| Formula | Space group | System | lab value | Method | Result |
|---|---|---|---|---|---|
| LiGaSe2 | I-42d | - | - | r2SCAN | lowest zone-center optical phonon frequency (negative if imaginary) 76.12 cm^-1; ε∞ (isotropic average) 5.331; orientationally averaged refractive index in the long-wavelength limit 2.309; double refraction (ne − no) 0.085 |
| RhNiAl2 | Pmma | - | - | PBEsol | lowest zone-center optical phonon frequency (negative if imaginary) 79.64 cm^-1; electron-phonon coupling parameter 0.285; electron mean free path at room temperature 18.35 nm |
| MgPb2S2Se | I4/mmm | - | - | r2SCAN | lowest zone-center optical phonon frequency (negative if imaginary) 32.79 cm^-1 |
| Ge4Si | C2/m | - | - | r2SCAN | lowest zone-center optical phonon frequency (negative if imaginary) 73.69 cm^-1; average lattice thermal conductivity at room temperature 45.13 W/(m·K); isotropic average of the lattice thermal conductivity tensor at room temperature in the absence of isotopic disorder 51.62 W/(m·K) |
| AgAlGeO4 | I-4 | - | - | r2SCAN | lowest zone-center optical phonon frequency (negative if imaginary) 71.82 cm^-1; lattice contribution to the c-axis thermal conductivity at room temperature 2.706 W/(m·K); isotropic average of the lattice thermal conductivity tensor at room temperature in the absence of isotopic disorder 2.832 W/(m·K) |
| Rh2In3 | P-3m1 | at 8 GPa | - | r2SCAN | lowest zone-center optical phonon frequency (negative if imaginary) 114.1 cm^-1 |
| Ca2AuGa | Fm-3m | - | - | HSE06 | lowest zone-center optical phonon frequency (negative if imaginary) 60.68 cm^-1 |
| In3AlAs4 | P3m1 | - | - | LDA | lowest zone-center optical phonon frequency (negative if imaginary) 36.12 cm^-1 |
| TaMoAsP | Imm2 | - | - | PBEsol | lowest zone-center optical phonon frequency (negative if imaginary) 133.2 cm^-1; electron-phonon coupling parameter 0.295; electron mean free path at room temperature 8.751 nm |
| PbTiO3 | R3m | - | PbTiO3 (P4mm): electronic permittivity 6.25, refractive index 2.668 (ceramic, at 633 nm) | PBEsol | lowest zone-center optical phonon frequency (negative if imaginary) 54.69 cm^-1; ε∞ (isotropic average) 7.562; orientationally averaged refractive index in the long-wavelength limit 2.750; double refraction (ne − no) -0.162 |
| SbBr3 | P-1 | at 3 GPa | - | SevenNet-l3i5+D3(BJ) (machine-learned potential) | lowest zone-center optical phonon frequency (negative if imaginary) 23.19 cm^-1 |
| Cs2TeS2 | Cmc21 | - | - | HISS | lowest zone-center optical phonon frequency (negative if imaginary) 31.42 cm^-1 |
| BaSrMo2O8 | Pm | +1.6% biaxial strain in the (100) plane | - | PET-OMAD-S (machine-learned potential) | lowest zone-center optical phonon frequency (negative if imaginary) 31.65 cm^-1 |
| K2SnSe3 | P-1 | - | - | r2SCAN | lowest zone-center optical phonon frequency (negative if imaginary) 37.07 cm^-1; ε∞ (isotropic average) 4.150; orientationally averaged refractive index in the long-wavelength limit 2.037 |
| CsZn2GaSe4 | I222 | - | - | PBEsol | lowest zone-center optical phonon frequency (negative if imaginary) -46.54 cm^-1; ε∞ (isotropic average) 5.683; orientationally averaged refractive index in the long-wavelength limit 2.384 |
| ZnCdSn2P3As | P1 | +1% biaxial strain in the (001) plane | - | PBEsol | lowest zone-center optical phonon frequency (negative if imaginary) 61.48 cm^-1 |
| FeB-type TiB | - | - | - | PET-OMat-S (machine-learned potential) | lowest zone-center optical phonon frequency (negative if imaginary) 249.9 cm^-1 |
| NbMoCN | R3m | - | - | PET-OMAD-S (machine-learned potential) | lowest zone-center optical phonon frequency (negative if imaginary) 173.9 cm^-1 |
| thortveitite-type Sc2Ge2O7 | - | -3% biaxial strain in the (100) plane | unstrained Sc2Ge2O7 (C2/m): refractive index 1.847 | PBEsol | lowest zone-center optical phonon frequency (negative if imaginary) -62.47 cm^-1; ε∞ (isotropic average) 3.922; orientationally averaged refractive index in the long-wavelength limit 1.980 |
| Ni3Al2Sn | P-3m1 | - | - | MACE-MPA-0 (machine-learned potential) | lowest zone-center optical phonon frequency (negative if imaginary) 104.3 cm^-1 |
| CaPN | P21/m | on the lattice of CaAsN | - | r2SCAN | lowest zone-center optical phonon frequency (negative if imaginary) 125.8 cm^-1 |
| TiHg | Pmma | - | - | MACE-MPA-0 (machine-learned potential) | lowest zone-center optical phonon frequency (negative if imaginary) 65.24 cm^-1 |
| LiAg4F5 | I4/m | - | - | SevenNet-0+D3(BJ) (machine-learned potential) | lowest zone-center optical phonon frequency (negative if imaginary) -35.50 cm^-1 |
| Sr2H3Br | P-3m1 | on the lattice of Ba2H3Br | - | HSE06 | lowest zone-center optical phonon frequency (negative if imaginary) 38.96 cm^-1 |